formula & case & theory & median mean free path Λ of thermal energy carriers [nm] & median phonon group velocity (heat-carrying modes) [km s⁻¹] & median relaxation time of heat-carrying phonons [ps] \\
\hline
9R-CsNiF3 & evaluated at temperature T = 300 K & r2SCAN+U & 22 & 2.0 & 11 \\